* Al5N2P2Sb (R3m), +2.25% [11-20] uniaxial strain: DFT (r2SCAN) lowest optical-branch frequency at the BZ center (negative for an imaginary mode) 51.81 cm-1
* HfZrSe3Te (P3m1), +1% equibiaxial strain in (0001): rVV10 lowest optical-branch frequency at the BZ center (negative for an imaginary mode) 22.84 cm-1